DFT results

regular Si-Si bond with added H and OH near the interface of Si4O5N2 on Si(001), at a depth of 1.0 Å in the Si from interface 1 | HISS (remark: one site in one model; a lower structure may be missing; not checked against measurements) | binding energy (positive if bound) relative to a free H atom and a free OH radical (charge 0 before and after) 6.00 eV | binding energy (positive if bound) relative to a free H atom and a free OH radical (Fermi level at the VBM of Si) 6.00 eV | binding energy (positive if bound) relative to a free H atom and a free OH radical (Fermi level at mid-gap of Si) 6.00 eV | binding energy (positive if bound) relative to a free H atom and a free OH radical (Fermi level at the CBM of Si) 6.00 eV